Calculated properties

When YBe2B13 (#12) is calculated with r2SCAN, the bulk modulus B0 is 193 GPa.
We ran r²SCAN+rVV10 on Zr15Ag2Hg2Sb (#166) and found that its bulk modulus B0 is 109 GPa.